Task: estimate the RPBE//r2SCAN+rVV10 result for the ligand transfer F* + AlCl(CH3)2 → CH3* + AlFCl(CH3), which hands CH3 to a top Al atom (originally bonded to 5 F) on (01$\bar{1}$2) surface of α-AlF$_3$ at its pentacoordinate site (1.92 nm² cell) (remark: r2SCAN+rVV10 missed its lab check on barriers; a higher saddle may lie on the way; the saddle may be that of another motion).
Answer: activation energy from the adsorbed state 1.10 eV, energy of the TS referenced to the separated reactants 0.11 eV, E$_a$,rev (from the adsorbed products) 0.36 eV and E$_a$,overall (largest rise from any state to a later one, incl. desorption) 1.93 eV

Task: estimate the rev-vdW-DF2//r2SCAN+rVV10 result for the reaction GeH4 → GeH3* + H* (opening one of the surface's Si-Si bonds) on (110)-oriented silicon terminated with one hydrogen per topmost surface atom (1.25 nm² cell) (remark: r2SCAN+rVV10 missed its lab check on barriers).
Answer: activation barrier from the adsorbed state 2.40 eV and transition-state energy referenced to the reactants at infinite separation 2.25 eV

Task: estimate the rev-vdW-DF2 on r2SCAN+rVV10 geometries result for the reaction Si-O + H2O → Si-OH + H-O of one molecule with one Si-O bond in borophosphosilicate glass with three B and two P to 14 Si (modelled as Si28B6P4O75) (at the bond with the lowest transition state found) (remark: barely checked against measurements; the glass is a bond-switching model; probably about 0.2 eV too low, to judge by coupled cluster on molecules; the molecule may have easier ways to react).
Answer: activation energy relative to the molecule's lowest-energy state next to the bond 1.24 eV

Task: estimate the rev-vdW-DF2//r2SCAN+rVV10 result for the reaction hexyne → C6H10* (in which the surface's Si-N bond parts; hexyne = 3-hexyne) on a-Si$_3$N$_4$ with 4.3 NH$_2$/nm² and 4.3 NH/nm² (1.16 nm² cell) (remark: r2SCAN+rVV10 missed its lab check on barriers; its edge-sharing tetrahedra may be unusually reactive; one patch of a glass that a learned potential made; the adsorbed and transition states count from slightly different forms of the surface; the reference surface relaxed to a lower form; the slab has a lower form; the surface rearranged as it relaxed).
Answer: activation barrier from the adsorbed state 1.87 eV

Q: What does r2SCAN+rVV10 give for the reaction S (adatom) + Si (top layer) → S (top layer) + Si (adatom) (an adatom's exchange into the top layer) on clean Si(001)-2×1 at an in-plane strain of −1.5% (2.29 nm² cell) (remark: not checked against measurements; a bare dimer is flat rather than buckled in some state)?
A: The activation energy barrier (E$_a$) is 1.59 eV, the reverse activation energy is 0.68 eV and the E$_a$,overall (largest energy increase from any state to a later one) is 1.59 eV.

Q: What does optB88-vdW//r2SCAN+rVV10 give for the reaction MoCl5 → MoCl4* + Cl* at a full inhibitor layer of thiophene (bound by thiophene → C4H3S* + ½ H2; 3.9 per nm²), less one molecule per cell, on pristine (100) surface of TiN (1.78 nm² cell) (remark: not checked against measurements)?
A: The activation barrier from the adsorbed state is 0.38 eV.

Q: What does r2SCAN+rVV10 give for the reaction Si-O + H2O → Si-OH + H-O of one molecule with one Si-O bond in amorphous phase of MgSiO$_3$ (mean over 3 typical bonds) (remark: barely checked against measurements; a learned potential made the glass; probably about 0.2 eV too low, to judge by coupled cluster on molecules; the search is unsure in glasses with a metal; at some sites the attacked bond doesn't fully break; includes the molecule's move from another atom, where it may react more easily)?
A: The activation energy relative to the molecule's lowest-energy state next to the bond is 1.95 eV.

Task: estimate the r2SCAN+rVV10 result for the reaction H(g) + Cl* → HCl(g) (abstraction by a radical) at a surface Ge atom on Cl-covered Ge(001)-2×1 (2.56 nm² cell) (remark: this method missed its lab check on barriers).
Answer: activation energy from the adsorbed state 0.08 eV, apparent barrier referenced to separated reactants 0.00 eV, activation energy of the reverse reaction starting from the adsorbed products 1.17 eV and E$_a$,overall incl. desorption (largest energy increase from any state to a later one) 0.24 eV

Q: What does HSE06-D3(BJ)//r2SCAN+rVV10 give for the reaction Si2H6(g) → Si2H5* + H* (dissociative adsorption) at the two atoms of one dimer (bare Ge and bare Ge) on clean Si(001)-2×1 with its top two layers of Ge (2.36 nm² cell) (remark: r2SCAN+rVV10 missed its lab check on barriers)?
A: The activation energy from the adsorbed state is 0.59 eV, the apparent barrier referenced to separated reactants is -0.15 eV, the reverse activation energy is 1.79 eV and the E$_a$,overall (largest energy increase from any state to a later one) is 0.59 eV.

Task: estimate the r2SCAN+rVV10 result for the ligand transfer F* + AlCl(CH3)2 → Cl* + AlF(CH3)2, which hands Cl to a top In atom (originally bonded to 6 F) on InF$_3$ surface with (01$\bar{1}$2) orientation (1.17 nm² cell) (remark: this method missed its lab check on barriers; a higher saddle may lie on the way; a lower path may exist; the barrier may be largely the molecule's release from another site; the saddle may be that of another motion).
Answer: activation energy from the adsorbed state 0.82 eV and energy of the TS referenced to the separated reactants -1.33 eV

Q: What does ωB97M-V//r2SCAN+rVV10 give for the reaction C2H5* → H* + C2H4(g) (β-hydride elimination; the group's β H atom goes to the C atom that bore the alkyl) at two neighbouring atoms of a step's edge (C-C2H5 and C-H) on otherwise hydrogen-terminated 4H-SiC(0001) surface with steps one bilayer high (2.62 nm² cell) (remark: not checked against measurements; a lower path may exist)?
A: The activation energy barrier (E$_a$) is 3.78 eV and the activation energy of the reverse reaction starting from the adsorbed products is 3.52 eV.

Q: What does rev-vdW-DF2//r2SCAN+rVV10 give for the reaction Ru(PhEt)(Et-chd·H)* + H2 → RuH(PhEt)(Et-chd·H)* + H* (with that H on an atom that held the fragment) on Cu2O(100) with 5.6 bridging OH per nm² (a model of copper's native oxide), carrying the product of O-H* + Ru(PhEt)(Et-chd) → O-Ru(PhEt)(Et-chd·H)* (1.43 nm² cell) (remark: not checked against measurements; a lower path may exist)?
A: The activation barrier from the adsorbed state is 1.02 eV and the transition-state energy referenced to the reactants at infinite separation is 0.92 eV.

Q: What does HSE06-D3(BJ)//r2SCAN+rVV10 give for the reaction O-H* + SiH3(NMe2) → O-SiH3* + HNMe2 (first ligand exchange) on a-SiO$_2$ with 4.1 OH/nm² (1.45 nm² cell) (remark: r2SCAN+rVV10 missed its lab check on barriers; a lower path may exist; one patch of a glass that a learned potential made)?
A: The activation energy from the adsorbed state is 0.24 eV, the apparent barrier referenced to separated reactants is -0.64 eV, the activation energy of the reverse reaction starting from the adsorbed products is 0.61 eV and the E$_a$,overall incl. desorption (largest energy increase from any state to a later one) is 0.67 eV.

Q: What does r2SCAN+rVV10 give for the reaction aniline → C6H6N* + H* (by C-H scission, on the surface's metal atoms) on W(110), with half a layer of O in threefold hollows (2×1) (1.13 nm² cell) (remark: this method missed its lab check on barriers)?
A: The activation barrier from the adsorbed state is 1.06 eV and the transition-state energy referenced to the reactants at infinite separation is -0.30 eV.

Q: What does RPBE//r2SCAN+rVV10 give for the etch step *Cu + *I → CuI(g) (the Cu is an adatom, and takes I from the terrace) on Cu(111) at a terrace loading of 1.1 I/nm² (0.88 nm² cell) (remark: not checked against measurements; a higher saddle may lie on the way)?
A: The forward activation energy is 0.03 eV, the E$_a$,rev (from the adsorbed products) is 0.14 eV and the E$_a$,overall (largest rise from any state to a later one, incl. desorption) is 1.66 eV.

Q: What does rev-vdW-DF2//r2SCAN+rVV10 give for the reaction SiMe3(NMe2) → SiMe3* + NMe2* (dissociative adsorption) on bare surface of amorphous Al$_2$O$_3$ (1.11 nm² cell) (remark: r2SCAN+rVV10 missed its lab check on barriers; one patch of a glass that a learned potential made)?
A: The activation energy from the adsorbed state is 0.41 eV, the E(TS) − E(separated reactants) is -1.40 eV and the reverse activation energy is 0.64 eV.

Task: estimate the r2SCAN+rVV10 result for the etch step HBr(g) → Br (on 2 Zn) + H (on 1 O) (HBr splitting its H-Br bond, starting over In and O) on clean a-InGaZnO$_4$ (1.16 nm² cell) (remark: not checked against measurements; no saddle was found; one patch of a glass that a learned potential made).
Answer: energy barrier from the start of the reaction path 0.00 eV

Q: What does HSE06-D3(BJ)//r2SCAN+rVV10 give for the reaction AsH3(g) → AsH2* + H* (dissociative adsorption; AsH2 goes to the Al atom and H to the As atom) at two bonded surface atoms (bare Al and bare As) on clean (110) surface of AlAs (1.36 nm² cell) (remark: r2SCAN+rVV10 missed its lab check on barriers; a higher saddle may lie on the way)?
A: The activation energy from the adsorbed state is 1.20 eV, the apparent barrier referenced to separated reactants is 0.19 eV and the reverse activation energy is 0.63 eV.

Task: estimate the rev-vdW-DF2//r2SCAN+rVV10 result for the reaction MoOF4 → MoF4* + O* at a full inhibitor layer of aniline (bound by aniline → C6H6N* + ½ H2; 2.6 per nm²) on Mo(110) (clean surface) (1.54 nm² cell) (remark: not checked against measurements; an unconfirmed saddle; its electronic state is in doubt; the adsorbed precursor is ionized, so this holds only at about one per cell).
Answer: activation barrier from the adsorbed state 1.24 eV

Task: estimate the HSE06-D3(BJ)//r2SCAN+rVV10 result for the reaction RuCp2 → C10H9Ru* + H* (by C-H scission, and then H2O leaves to the gas, taking the surface's OH with it; RuCp2 = bis(cyclopentadienyl)ruthenium) on wurtzite CoO(0001) with 5.7 bridging OH per nm² (a model of cobalt's native oxide) (1.40 nm² cell) (remark: r2SCAN+rVV10 missed its lab check on barriers; a higher saddle may lie on the way; an unconfirmed saddle).
Answer: activation barrier from the adsorbed state 0.84 eV and transition-state energy referenced to the reactants at infinite separation 0.07 eV

Task: estimate the r2SCAN+rVV10 result for the etch step *IrBr + *Br → IrBr2(g) (the Ir is an adatom, and takes Br from the terrace) on Ir(111) at a terrace loading of 1.0 Br/nm² (1.02 nm² cell) (remark: not checked against measurements; the saddle may be that of another motion).
Answer: forward activation energy 0.32 eV and E$_a$,rev (from the adsorbed products) 0.09 eV

Task: estimate the r2SCAN+rVV10 result for the reaction OMe* + H* → MeOH (ligand's removal by adsorbed hydrogen; following MeOH → OMe* + H*) on bare Rh(111) (0.99 nm² cell) (remark: not checked against measurements; r2SCAN+rVV10's magnetism here may be an artefact).
Answer: activation energy barrier (E$_a$) 1.09 eV and activation energy of the reverse reaction starting from the adsorbed products 0.88 eV

Task: estimate the PBE0-D3(BJ) on r2SCAN+rVV10 geometries result for the reaction Al-O + H2O → Al-OH + H-O of one molecule with one Al-O bond in amorphous phase of Al$_3$O$_3$N (at the bond with the lowest transition state found) (remark: barely checked against measurements; a learned potential made the glass; probably about 0.2 eV too low, to judge by coupled cluster on molecules; the search is unsure in glasses with a metal; the molecule may have easier ways to react; a higher saddle may lie on the way; includes the molecule's move from another atom, where it may react more easily).
Answer: activation energy relative to the molecule's lowest-energy state next to the bond 0.16 eV

Q: What does ωB97M-V//r2SCAN+rVV10 give for the reaction NH3(g) + CH3* → NH2* + CH4(g) (exchange with a surface group; the molecule's H atom bonds to the surface group's C atom, and the rest of the molecule stays on the surface) at a surface B atom next to Ga on H/GaN(0001), with the reaction site excluded from the H coverage (H on three top atoms in four, a neighbouring Ga bears H, 1.05 nm² cell) (remark: not checked against measurements)?
A: The activation energy from the adsorbed state is 2.14 eV, the apparent barrier referenced to separated reactants is 0.18 eV and the activation energy of the reverse reaction starting from the adsorbed products is 1.37 eV.